formula & symmetry & case & functional & volume [A^3/atom] \\
\hline
Zn$_3$Al$_2$Ge$_3$N$_8$ & Pm, #6 & uniaxial strain ∥ [100]: -1.6% & MACE-MPA-0 (machine-learned potential) & 12.2 \\
InGa3Se2S2 & P3m1 & +1.5% uniaxial strain along [1-100] & DFT-LDA & 23.3 \\